Relaxed structures from a DFT study of C on Si's site near the interface of SiO2 on the polar faces of 4H-SiC

They can include metastable forms and reference structures, such as a clean host or a free molecule. Learned potentials proposed many of the starting structures, and made any amorphous part.

A periodic cell (C92H8O63Si119), relaxed in r2SCAN:
282
Lattice="11.0972 0 0 -0.4268 11.089 0 -0.8096 0.6209 25.9901" pbc="T T T"
C 4.055 4.629 0.495
C 3.166 7.624 0.619
C 7.957 1.039 0.742
C 4.933 1.629 0.653
C 0.97 5.297 0.728
C 6.154 6.86 0.697
C 8.273 9.028 0.7
C 10.847 0.115 0.758
C 1.884 2.381 0.761
C 10.011 3.049 0.782
C 7.03 3.889 0.777
C 9.185 6.068 0.806
C 0.182 8.29 0.801
C 5.301 9.815 0.783
C 2.315 10.561 0.756
Si 3.624 2.895 1.234
Si 2.752 5.851 1.167
Si 5.733 5.128 1.29
Si 7.852 7.32 1.347
Si 4.874 8.084 1.33
Si 1.895 8.819 1.341
Si 7.031 10.32 1.273
Si 1.456 0.662 1.379
Si 6.594 2.175 1.354
Si 0.603 3.577 1.386
Si 8.736 4.319 1.386
Si -0.226 6.585 1.433
Si 9.981 9.502 1.374
Si 4.031 11.041 1.366
Si 9.63 1.365 1.497
C 2.751 5.847 3.127
C 6.594 2.156 3.242
C 3.62 2.902 3.166
C 5.727 5.115 3.195
C 7.875 7.322 3.233
C 4.877 8.075 3.217
C 1.905 8.809 3.232
C 7.033 10.315 3.195
C 4.034 11.039 3.246
C 1.467 0.672 3.262
C 9.601 1.392 3.333
C 0.618 3.612 3.266
C 8.736 4.361 3.262
C -0.221 6.576 3.289
C 9.999 9.526 3.259
Si 5.309 3.392 3.848
Si 2.341 4.13 3.825
Si 4.449 6.345 3.827
Si 6.591 8.575 3.839
Si 6.171 0.434 3.867
Si 3.184 1.183 3.861
Si 0.21 1.899 3.926
Si 8.298 2.638 3.895
Si 10.445 4.849 3.895
Si 7.438 5.599 3.857
Si 1.498 7.077 3.854
Si 9.582 7.809 3.89
Si 3.607 9.311 3.87
Si 0.619 10.031 3.883
Si 8.726 10.756 3.903
C 2.345 4.134 5.74
C 4.456 6.353 5.736
C 6.591 8.575 5.743
C 6.171 0.427 5.763
C 3.185 1.182 5.768
C 0.202 1.905 5.803
C 8.298 2.641 5.778
C 5.314 3.39 5.752
C 10.443 4.858 5.776
C 7.443 5.605 5.752
C 1.495 7.083 5.753
C 9.586 7.817 5.775
C 3.609 9.313 5.767
C 0.622 10.039 5.781
C 8.725 10.764 5.786
Si 1.483 0.678 6.415
Si 9.579 1.405 6.399
Si 6.587 2.148 6.391
Si 3.615 2.902 6.397
Si 0.641 3.638 6.39
Si 8.728 4.371 6.384
Si 5.732 5.121 6.372
Si 2.765 5.854 6.39
Si -0.215 6.589 6.379
Si 7.866 7.338 6.373
Si 4.887 8.078 6.382
Si 1.909 8.809 6.399
Si 10.011 9.542 6.409
Si 7.016 10.288 6.408
Si 4.039 11.037 6.403
C 1.483 0.685 8.307
C 9.578 1.407 8.274
C 6.584 2.142 8.278
C 3.618 2.9 8.3
C 0.647 3.643 8.27
C 8.732 4.373 8.264
C 5.731 5.126 8.259
C 2.763 5.858 8.29
C -0.21 6.598 8.257
C 7.865 7.35 8.252
C 4.891 8.082 8.28
C 1.911 8.815 8.292
C 10.012 9.552 8.296
C 7.016 10.297 8.303
C 4.039 11.038 8.304
Si 9.164 6.131 8.843
Si 7.876 0.934 8.94
Si 1.914 2.418 8.941
Si 10.042 3.123 8.868
Si 6.995 3.871 8.862
Si 4.037 4.625 8.933
Si 1.056 5.363 8.921
Si 6.167 6.848 8.905
Si 3.192 7.584 8.93
Si 0.2 8.318 8.914
Si 8.296 9.066 8.925
Si 5.312 9.804 8.945
Si 2.338 10.542 8.938
Si -0.66 11.284 8.925
Si 4.888 1.669 8.963
C 10.055 3.116 10.73
C 6.987 3.862 10.718
C 9.164 6.139 10.693
C 1.913 2.432 10.849
C 4.042 4.63 10.841
C 1.056 5.363 10.831
C 6.169 6.851 10.803
C 3.198 7.591 10.836
C 0.196 8.318 10.803
C 8.293 9.072 10.826
C 2.338 10.55 10.832
C -0.662 11.297 10.818
C 7.88 0.943 10.859
C 4.887 1.673 10.901
C 5.314 9.811 10.856
Si 8.735 4.374 11.128
Si 1.478 0.699 11.435
Si 5.775 5.113 11.413
Si -0.252 6.582 11.41
Si 7.884 7.322 11.41
Si 1.899 8.822 11.435
Si 10.018 9.566 11.415
Si 9.592 1.448 11.478
Si 6.609 2.177 11.504
Si 3.606 2.925 11.527
Si 0.609 3.644 11.475
Si 2.768 5.867 11.468
Si 4.907 8.085 11.485
Si 7.017 10.308 11.492
Si 4.034 11.026 11.528
C 8.742 4.359 12.853
C 1.482 0.706 13.293
C 5.82 5.107 13.294
C -0.276 6.556 13.308
C 7.906 7.295 13.306
C 1.88 8.823 13.306
C 10.023 9.584 13.281
C 0.571 3.652 13.432
C 2.788 5.886 13.371
C 4.926 8.087 13.426
C 7.017 10.314 13.4
C 9.588 1.477 13.456
C 6.624 2.193 13.467
C 3.589 2.949 13.492
C 4.034 11.017 13.472
Si 7.643 5.465 13.825
Si 8.364 2.906 13.924
Si 10.203 4.82 13.873
Si 4.555 6.333 13.932
Si 1.426 7.099 13.912
Si 9.607 7.837 13.855
Si 0.623 10.072 13.908
Si 3.162 1.181 14.009
Si 0.226 1.901 14.018
Si 5.351 3.447 14.006
Si 6.673 8.548 14.005
Si 3.556 9.246 14.049
Si 8.741 10.8 13.962
Si 6.172 0.456 14.12
Si 2.254 4.225 14.061
C 8.734 4.443 15.177
H 1.266 7.165 15.36
O 9.572 7.958 15.483
O 2.928 1.09 15.639
O 5.51 3.685 15.633
O 4.788 6.23 15.562
O 7.025 8.57 15.637
O 0.672 10.242 15.555
O 8.77 10.535 15.591
O 0.397 1.683 15.683
O 2.008 4.521 15.675
O 3.291 8.971 15.65
O 5.967 0.412 15.77
Si 8.533 9.021 16.151
Si 1.506 0.578 16.253
H 8.72 4.49 16.261
Si 5.193 4.993 16.533
H 10.22 1.637 17.021
C 6.209 0.671 17.115
Si 2.41 5.174 17.111
O 2.453 6.79 17.131
Si 3.085 8.291 17.115
O 7.199 1.626 17.227
O 3.898 4.641 17.427
O 5.008 1.15 17.687
O 6.276 5.398 17.657
O 4.576 8.288 17.725
O 8.861 8.932 17.706
O 6.189 10.551 17.723
O 9.791 1.381 17.849
O 1.606 0.438 17.855
O 2.098 9.137 18.076
Si 8.39 2.008 18.302
O 1.523 4.571 18.323
O 8.541 3.64 18.395
Si 5.628 9.211 18.516
O 8.868 6.39 18.605
Si 8.408 7.931 18.889
Si 4.665 2.109 18.994
O 6.81 8.194 18.957
Si 1.468 10.341 18.953
O 3.109 2.577 19.078
O 5.633 3.367 19.131
Si 5.904 4.96 19.213
Si 8.667 4.955 19.362
Si 1.972 3.617 19.574
O 8.026 1.342 19.73
O 0.063 9.994 19.657
H 4.813 5.731 19.799
O 4.91 9.69 19.865
O 0.639 2.85 20.103
O 7.239 5.133 20.118
O 9.116 8.421 20.245
O 2.507 10.691 20.171
O 4.96 1.219 20.299
O 9.855 4.698 20.418
Si 4.068 10.806 20.641
O 2.487 4.542 20.84
Si 10.083 9.596 20.791
Si -0.464 3.467 21.141
Si 8.628 1.072 21.206
O 9.157 10.849 21.24
O 9.569 2.346 21.586
O 1.077 6.619 21.718
Si 1.663 5.151 22.113
O -0.214 8.965 22.055
O 7.348 0.913 22.206
O 4.528 10.65 22.187
O 0.402 4.127 22.367
Si 0.232 7.572 22.725
Si 5.62 11.497 23.055
O 9.999 6.741 23.181
O 2.512 5.395 23.476
O 5.208 1.529 23.83
O 1.188 7.865 24.008
O 8.82 4.458 24.104
O 4.179 3.69 24.248
O 9.741 2.031 24.294
O 5.049 6.003 24.292
O 3.949 8.214 24.268
O 6.688 8.228 24.286
O 2.357 10.112 24.323
O 8.709 10.372 24.332
O 6.156 10.626 24.292
O -0.006 11.257 24.328
O 2.623 1.592 24.373
Si 9.599 5.864 24.47
Si 3.671 5.153 24.592
Si 4.088 2.191 24.759
Si 5.316 7.514 24.819
Si 2.443 8.559 24.756
Si 7.319 9.66 24.835
Si 1.492 11.327 24.903
Si 9.623 11.633 24.88
Si 8.787 3.118 25.045
O 7.435 2.138 25.331
O -0.087 5.65 25.288
O 8.573 6.774 25.348
H 0.992 3.015 25.656
H 6.249 4.493 25.672
H -0.648 8.865 25.695
H 4.46 10.45 25.68

A periodic cell (C92H8O63Si119), relaxed in r2SCAN:
282
Lattice="11.0972 0 0 -0.4268 11.089 0 -0.8096 0.6209 25.9901" pbc="T T T"
C 4.05 4.634 0.496
C 4.928 1.635 0.647
C 3.164 7.629 0.623
C 7.954 1.043 0.737
C 0.964 5.303 0.724
C 6.15 6.863 0.695
C 8.268 9.031 0.693
C 10.843 0.119 0.751
C 1.88 2.385 0.758
C 10.008 3.053 0.777
C 7.027 3.892 0.774
C 9.178 6.071 0.812
C 0.178 8.293 0.8
C 5.299 9.818 0.78
C 2.311 10.564 0.754
Si 3.621 2.9 1.232
Si 2.747 5.855 1.166
Si 6.59 2.178 1.348
Si 5.729 5.13 1.288
Si 7.846 7.324 1.347
Si 4.872 8.087 1.33
Si 1.891 8.822 1.341
Si 7.028 10.324 1.27
Si 1.452 0.665 1.376
Si 0.599 3.581 1.381
Si 8.732 4.32 1.386
Si -0.231 6.589 1.433
Si 9.977 9.505 1.369
Si 4.029 11.045 1.361
Si 9.627 1.369 1.492
C 2.749 5.847 3.125
C 6.592 2.156 3.237
C 3.618 2.902 3.163
C 5.725 5.115 3.193
C 7.873 7.324 3.232
C 4.876 8.076 3.217
C 1.903 8.81 3.232
C 7.032 10.316 3.192
C 4.032 11.04 3.242
C 1.466 0.673 3.259
C 9.6 1.393 3.329
C 0.616 3.613 3.262
C 8.734 4.36 3.261
C -0.223 6.576 3.288
C 9.998 9.527 3.255
Si 5.308 3.391 3.845
Si 2.339 4.13 3.823
Si 4.447 6.345 3.825
Si 6.59 8.575 3.838
Si 6.169 0.434 3.864
Si 3.183 1.183 3.858
Si 0.208 1.9 3.922
Si 8.297 2.637 3.892
Si 10.443 4.848 3.893
Si 7.436 5.599 3.854
Si 1.496 7.077 3.852
Si 9.58 7.81 3.887
Si 3.605 9.311 3.868
Si 0.617 10.031 3.88
Si 8.725 10.756 3.899
C 5.315 3.387 5.749
C 2.345 4.131 5.739
C 7.444 5.602 5.749
C 4.457 6.349 5.733
C 6.592 8.572 5.741
C 6.172 0.424 5.76
C 3.186 1.179 5.765
C 0.202 1.903 5.799
C 8.298 2.638 5.775
C 10.444 4.855 5.774
C 1.496 7.08 5.751
C 9.587 7.814 5.772
C 3.61 9.311 5.765
C 0.624 10.036 5.778
C 8.726 10.761 5.783
Si 1.484 0.675 6.412
Si 9.58 1.402 6.395
Si 6.588 2.145 6.388
Si 3.616 2.9 6.396
Si 0.642 3.635 6.388
Si 8.729 4.367 6.381
Si 5.733 5.117 6.37
Si 2.766 5.851 6.389
Si -0.213 6.585 6.377
Si 7.867 7.334 6.37
Si 4.888 8.074 6.38
Si 1.91 8.806 6.397
Si 10.013 9.539 6.404
Si 7.017 10.285 6.404
Si 4.039 11.034 6.4
C 7.868 7.342 8.248
C 1.486 0.681 8.304
C 9.581 1.401 8.269
C 6.586 2.137 8.275
C 3.622 2.896 8.3
C 0.65 3.638 8.269
C 8.734 4.366 8.26
C 5.734 5.12 8.257
C 2.767 5.852 8.289
C -0.206 6.592 8.255
C 4.893 8.074 8.278
C 1.914 8.809 8.29
C 10.017 9.546 8.29
C 7.019 10.291 8.3
C 4.041 11.032 8.301
Si 9.17 6.122 8.838
Si 7.878 0.93 8.934
Si 1.918 2.413 8.94
Si 10.045 3.117 8.864
Si 6.997 3.866 8.861
Si 4.042 4.62 8.935
Si 1.062 5.357 8.922
Si 6.171 6.84 8.903
Si 3.195 7.576 8.93
Si 0.205 8.312 8.912
Si 8.303 9.057 8.915
Si 5.314 9.795 8.94
Si 2.34 10.535 8.934
Si -0.658 11.278 8.921
Si 4.89 1.662 8.962
C 10.059 3.107 10.726
C 6.99 3.856 10.72
C 9.173 6.126 10.687
C 1.922 2.425 10.849
C 4.05 4.624 10.846
C 1.065 5.356 10.832
C 6.176 6.839 10.803
C 3.201 7.581 10.838
C 0.203 8.309 10.804
C 8.306 9.058 10.811
C 2.339 10.539 10.828
C -0.659 11.29 10.812
C 7.882 0.936 10.851
C 4.89 1.663 10.903
C 5.316 9.797 10.851
Si 8.741 4.363 11.13
Si 1.481 0.693 11.43
Si 5.78 5.105 11.425
Si -0.244 6.572 11.409
Si 7.896 7.307 11.397
Si 1.905 8.813 11.441
Si 10.025 9.559 11.412
Si 9.594 1.44 11.473
Si 6.613 2.173 11.501
Si 3.615 2.921 11.532
Si 0.614 3.636 11.473
Si 2.777 5.859 11.479
Si 4.91 8.068 11.484
Si 7.03 10.29 11.46
Si 4.032 11.012 11.519
C 8.746 4.343 12.854
C 1.484 0.701 13.281
C 5.831 5.096 13.313
C -0.268 6.544 13.307
C 7.925 7.277 13.286
C 1.886 8.812 13.317
C 10.032 9.576 13.284
C 9.588 1.467 13.444
C 0.574 3.642 13.42
C 2.8 5.878 13.389
C 4.933 8.062 13.427
C 7.034 10.284 13.353
C 6.627 2.179 13.471
C 3.604 2.949 13.5
C 4.027 10.996 13.473
Si 7.656 5.452 13.829
Si 8.376 2.894 13.939
Si 10.21 4.807 13.872
Si 1.431 7.086 13.92
Si 9.619 7.826 13.85
Si 0.634 10.073 13.913
Si 8.746 10.794 13.945
Si 6.186 0.416 14.018
Si 3.155 1.187 14.001
Si 0.222 1.895 14.017
Si 5.368 3.443 14.048
Si 4.572 6.312 13.979
Si 6.686 8.519 13.962
Si 2.252 4.213 14.062
Si 3.563 9.214 14.06
C 8.748 4.436 15.178
H 1.258 7.165 15.365
O 9.579 7.954 15.483
O 2.898 1.149 15.62
O 4.82 6.203 15.617
O 7.034 8.517 15.589
O 0.693 10.258 15.557
O 8.744 10.527 15.587
O 0.369 1.689 15.664
O 5.565 3.705 15.678
O 1.975 4.513 15.668
O 3.358 8.901 15.672
O 5.802 11.455 15.69
Si 8.516 8.999 16.13
Si 1.483 0.622 16.243
H 8.749 4.462 16.264
Si 5.187 4.97 16.634
C 5.329 10.946 16.814
H 8.457 0.865 16.872
O 8.233 1.786 17.042
Si 2.375 5.151 17.107
O 2.427 6.768 17.133
Si 3.051 8.269 17.149
O 4.23 11.126 17.272
O 3.847 4.587 17.436
O 6.248 10.202 17.455
O 8.826 8.974 17.692
O 1.578 0.484 17.848
O 6.142 5.4 17.874
O 4.486 8.205 17.902
O 2.023 9.135 18.044
O 5.966 2.437 18.308
O 1.474 4.573 18.317
Si 7.606 2.319 18.423
O 8.297 3.776 18.626
O 8.931 6.445 18.584
Si 5.638 9.097 18.567
Si 8.452 7.966 18.894
Si 1.512 10.393 18.925
O 6.838 8.121 19.009
O 3.166 2.695 19.177
Si 4.784 2.654 19.433
Si 8.608 5.114 19.477
Si 5.815 5.444 19.517
Si 1.946 3.682 19.601
O 7.988 1.345 19.673
O 0.136 10.084 19.716
O 5.128 9.92 19.828
H 4.914 6.528 19.88
O 0.611 2.902 20.121
O 5.164 4.073 20.088
O 2.627 10.74 20.071
O 9.169 8.495 20.224
O 7.257 5.539 20.273
O 4.98 1.408 20.429
O 9.84 4.795 20.462
Si 4.151 10.946 20.594
O 2.414 4.645 20.848
Si -0.985 9.675 20.801
Si -0.5 3.532 21.148
Si 8.596 1.124 21.159
O 9.156 10.924 21.193
O 9.503 2.419 21.543
O 1.032 6.686 21.75
Si 1.611 5.215 22.141
O -0.246 9.036 22.097
O 4.544 10.685 22.15
O 7.347 0.95 22.195
O 0.361 4.173 22.391
Si 0.189 7.634 22.757
Si 5.62 11.522 23.045
O 9.959 6.791 23.199
O 2.481 5.442 23.495
O 5.205 1.546 23.83
O 1.147 7.907 24.042
O 8.814 4.466 24.098
O 4.137 3.7 24.231
O 9.74 2.036 24.282
O 5.04 6.003 24.291
O 3.932 8.207 24.266
O 6.672 8.238 24.279
O 2.369 10.125 24.327
O 8.704 10.377 24.326
O 6.155 10.639 24.275
O -0.009 11.257 24.325
O 2.613 1.597 24.37
Si 9.58 5.878 24.471
Si 3.653 5.166 24.59
Si 4.075 2.203 24.751
Si 5.306 7.517 24.815
Si 2.434 8.571 24.763
Si 7.31 9.668 24.826
Si 1.489 11.331 24.901
Si 9.619 11.637 24.872
Si 8.787 3.123 25.037
O 7.437 2.139 25.326
O -0.102 5.663 25.283
O 8.547 6.773 25.354
H 0.99 3.018 25.653
H 6.246 4.498 25.669
H -0.649 8.866 25.694
H 4.459 10.452 25.677

A periodic cell (C92H8O63Si119), relaxed in r2SCAN:
282
Lattice="11.0972 0 0 -0.4268 11.089 0 -0.8096 0.6209 25.9901" pbc="T T T"
C 4.052 4.633 0.495
C 3.163 7.628 0.619
C 7.953 1.044 0.741
C 4.929 1.633 0.655
C 0.967 5.302 0.728
C 6.151 6.864 0.697
C 8.27 9.032 0.7
C 10.843 0.119 0.758
C 1.88 2.385 0.762
C 10.007 3.053 0.783
C 7.027 3.893 0.777
C 9.182 6.072 0.807
C 0.179 8.294 0.801
C 5.297 9.819 0.784
C 2.312 10.565 0.757
Si 3.621 2.9 1.235
Si 2.749 5.855 1.167
Si 5.73 5.132 1.29
Si 7.848 7.324 1.348
Si 4.87 8.088 1.33
Si 1.891 8.823 1.341
Si 7.027 10.325 1.273
Si 1.453 0.666 1.38
Si 6.59 2.179 1.354
Si 0.599 3.582 1.386
Si 8.733 4.323 1.386
Si -0.229 6.59 1.433
Si 9.978 9.506 1.375
Si 4.028 11.045 1.367
Si 9.627 1.37 1.497
C 2.748 5.851 3.126
C 6.591 2.16 3.241
C 3.617 2.906 3.166
C 5.724 5.119 3.195
C 7.872 7.327 3.233
C 4.874 8.08 3.217
C 1.902 8.813 3.232
C 7.03 10.32 3.195
C 4.031 11.043 3.246
C 1.464 0.676 3.262
C 9.598 1.396 3.333
C 0.615 3.616 3.265
C 8.732 4.365 3.262
C -0.224 6.58 3.288
C 9.996 9.53 3.259
Si 5.306 3.396 3.848
Si 2.338 4.134 3.824
Si 4.446 6.35 3.827
Si 6.588 8.579 3.839
Si 6.168 0.438 3.867
Si 3.181 1.187 3.861
Si 0.207 1.904 3.926
Si 8.295 2.642 3.895
Si 10.442 4.853 3.895
Si 7.435 5.603 3.856
Si 1.494 7.081 3.853
Si 9.579 7.814 3.89
Si 3.604 9.315 3.87
Si 0.616 10.035 3.883
Si 8.723 10.76 3.903
C 2.342 4.138 5.739
C 4.454 6.357 5.735
C 6.589 8.58 5.742
C 6.169 0.431 5.762
C 3.183 1.186 5.767
C 0.199 1.909 5.802
C 8.296 2.645 5.778
C 5.312 3.394 5.752
C 10.441 4.863 5.775
C 7.441 5.61 5.751
C 1.492 7.087 5.752
C 9.583 7.821 5.774
C 3.606 9.317 5.767
C 0.62 10.043 5.78
C 8.722 10.769 5.786
Si 1.481 0.682 6.414
Si 9.577 1.41 6.398
Si 6.585 2.152 6.39
Si 3.612 2.906 6.396
Si 0.638 3.642 6.389
Si 8.726 4.375 6.383
Si 5.729 5.125 6.371
Si 2.762 5.858 6.389
Si -0.218 6.593 6.378
Si 7.864 7.343 6.372
Si 4.884 8.082 6.381
Si 1.906 8.813 6.398
Si 10.008 9.546 6.408
Si 7.014 10.293 6.407
Si 4.036 11.041 6.402
C 1.481 0.69 8.305
C 9.576 1.411 8.273
C 6.582 2.146 8.277
C 3.616 2.905 8.299
C 0.645 3.647 8.268
C 8.73 4.377 8.263
C 5.729 5.13 8.258
C 2.761 5.862 8.288
C -0.213 6.603 8.256
C 7.863 7.355 8.251
C 4.888 8.087 8.28
C 1.908 8.819 8.291
C 10.009 9.556 8.295
C 7.014 10.302 8.303
C 4.037 11.042 8.302
Si 9.162 6.135 8.841
Si 7.873 0.939 8.94
Si 1.912 2.423 8.939
Si 10.04 3.128 8.867
Si 6.992 3.875 8.861
Si 4.035 4.629 8.932
Si 1.054 5.368 8.919
Si 6.165 6.852 8.904
Si 3.19 7.588 8.929
Si 0.198 8.323 8.913
Si 8.294 9.07 8.925
Si 5.311 9.808 8.944
Si 2.336 10.546 8.935
Si -0.663 11.288 8.924
Si 4.886 1.673 8.962
C 10.053 3.12 10.729
C 6.984 3.866 10.717
C 9.162 6.144 10.691
C 1.912 2.436 10.845
C 4.04 4.635 10.84
C 1.055 5.369 10.827
C 6.167 6.855 10.801
C 3.195 7.596 10.835
C 0.193 8.323 10.803
C 8.292 9.076 10.827
C 2.338 10.553 10.828
C -0.664 11.302 10.817
C 7.879 0.947 10.859
C 4.885 1.677 10.899
C 5.314 9.815 10.856
Si 8.733 4.378 11.126
Si 1.479 0.703 11.431
Si 5.773 5.117 11.411
Si -0.254 6.586 11.407
Si 7.882 7.325 11.408
Si 1.897 8.828 11.435
Si 10.015 9.572 11.416
Si 9.591 1.452 11.478
Si 6.607 2.181 11.504
Si 3.603 2.928 11.525
Si 0.607 3.65 11.471
Si 2.766 5.872 11.466
Si 4.904 8.089 11.483
Si 7.016 10.313 11.492
Si 4.032 11.03 11.525
C 8.739 4.363 12.851
C 1.484 0.709 13.283
C 5.817 5.11 13.292
C -0.278 6.56 13.305
C 7.904 7.299 13.304
C 1.877 8.829 13.307
C 10.02 9.59 13.286
C 0.57 3.66 13.421
C 2.786 5.891 13.369
C 4.924 8.091 13.423
C 7.018 10.318 13.405
C 9.59 1.482 13.457
C 6.622 2.195 13.468
C 3.586 2.952 13.488
C 4.032 11.019 13.466
Si 7.641 5.467 13.824
Si 9.606 7.84 13.849
Si 8.365 2.911 13.925
Si 10.201 4.823 13.87
Si 4.553 6.337 13.93
Si 1.424 7.104 13.911
Si 0.623 10.082 13.912
Si 3.16 1.183 14.007
Si 0.234 1.91 14.014
Si 5.347 3.449 14.003
Si 6.67 8.55 13.999
Si 3.553 9.25 14.047
Si 8.742 10.809 13.962
Si 6.165 0.459 14.119
Si 2.251 4.229 14.057
C 8.733 4.447 15.175
H 1.261 7.17 15.358
O 9.57 7.959 15.479
O 2.941 1.081 15.637
O 5.5 3.686 15.63
O 4.788 6.234 15.56
O 7.022 8.572 15.633
O 3.29 8.973 15.649
O 0.661 10.261 15.557
O 8.77 10.543 15.612
O 0.428 1.709 15.654
O 2.008 4.527 15.671
O 5.949 0.405 15.769
Si 8.525 9.007 16.15
Si 1.501 0.608 16.25
H 8.725 4.487 16.259
Si 5.189 4.994 16.529
H 9.639 0.732 16.995
C 6.184 0.663 17.113
Si 2.404 5.177 17.108
O 2.446 6.794 17.126
Si 3.076 8.294 17.113
O 7.162 1.629 17.228
O 3.894 4.649 17.427
O 6.279 5.391 17.65
O 4.984 1.121 17.694
O 9.725 1.335 17.746
O 4.564 8.291 17.732
O 8.855 8.926 17.704
O 6.188 10.545 17.717
O 1.604 0.446 17.853
O 2.084 9.138 18.07
Si 8.367 1.99 18.295
O 1.518 4.58 18.322
O 8.59 3.61 18.405
Si 5.623 9.209 18.518
O 8.863 6.379 18.605
Si 8.404 7.92 18.889
Si 1.462 10.347 18.945
Si 4.649 2.101 18.99
O 6.806 8.188 18.953
O 3.098 2.58 19.072
O 5.63 3.352 19.103
Si 5.904 4.943 19.203
Si 8.675 4.938 19.36
Si 1.96 3.62 19.569
O 7.999 1.368 19.745
O 0.054 10.005 19.65
H 4.817 5.713 19.798
O 4.918 9.7 19.868
O 0.627 2.853 20.099
O 7.24 5.103 20.106
O 9.118 8.416 20.239
O 2.504 10.685 20.166
O 4.943 1.226 20.305
O 9.853 4.703 20.433
Si 4.062 10.808 20.643
O 2.477 4.541 20.837
Si 10.076 9.598 20.785
Si -0.468 3.467 21.148
Si 8.616 1.076 21.209
O 9.139 10.846 21.225
O 9.569 2.341 21.591
O 1.071 6.62 21.718
O -0.218 8.969 22.049
Si 1.659 5.151 22.113
O 7.343 0.914 22.215
O 4.522 10.651 22.189
O 0.401 4.124 22.372
Si 0.228 7.577 22.723
Si 5.612 11.497 23.059
O 9.995 6.748 23.182
O 2.511 5.396 23.475
O 5.2 1.529 23.833
O 1.186 7.872 24.004
O 8.818 4.463 24.103
O 9.739 2.036 24.296
O 4.18 3.694 24.251
O 5.046 6.007 24.291
O 3.946 8.22 24.268
O 6.685 8.231 24.286
O 2.355 10.119 24.324
O 8.703 10.378 24.332
O 6.149 10.627 24.297
O -0.011 11.26 24.328
O 2.616 1.599 24.376
Si 9.596 5.869 24.47
Si 3.669 5.156 24.592
Si 4.082 2.195 24.761
Si 5.314 7.519 24.819
Si 2.44 8.565 24.755
Si 7.315 9.664 24.836
Si 1.488 11.332 24.904
Si 9.619 11.637 24.881
Si 8.784 3.123 25.045
O 7.431 2.142 25.331
O -0.09 5.655 25.288
O 8.569 6.778 25.348
H 0.989 3.02 25.657
H 6.245 4.497 25.672
H -0.651 8.869 25.695
H 4.457 10.454 25.681
